| Formula | Symmetry | Functional | Remark | Frequency of the lowest Γ-point optical mode (negative values denote imaginary frequencies) [cm-1] |
|---|---|---|---|---|
| cubic strontium zirconium trioxide | Pm$\bar{3}$m | PBEsol | doubtful | -83.98 |